First-principles data

At the r2SCAN meta-GGA level, BaTh2As3 in P-3m1 shows a net moment of 0.00 μB per atom. At the r2SCAN meta-GGA level, griceite (LiF) shows a net moment of 0.00 μB per atom. At the r2SCAN meta-GGA level, SrPd in Cmcm shows a net moment of 0.00 μB per atom. At the r²SCAN+rVV10 level, B2S2O9 in C2 shows a net moment of 0.00 μB per atom. According to r²SCAN+rVV10, BeGa2As2I2 in P-42_1m has a net moment of 0.00 μB per atom. According to GGA-PBE, LaZr2Mo6 in P-3m1 has a net moment of 0.00 μB per atom. According to r2SCAN meta-GGA, Ba3AlGeF5 in R-3m has a net moment of 0.00 μB per atom. According to r²SCAN+rVV10, Sr2(O2)Cl2 in C2/m has a net moment of 0.00 μB per atom. According to GGA-PBE, ThUAl6 in Fm-3m has a net moment of 0.34 μB per atom. At the r²SCAN+U level, spinel LiCrGeO4 in Imma shows a net moment of 0.00 μB per atom. At the r2SCAN meta-GGA level, Ca3GeO4Cl2 in Pnma shows a net moment of 0.00 μB per atom. According to optB86b-vdW, HgSb2O6 in P-31m has a net moment of 0.00 μB per atom.